r²SCAN+rVV10 run on SnNi10SiSe4 (Cmmm, #65) finished: mean separation ⟨d⟩ between silicon and its 12 closest neighbors = 2.500 Å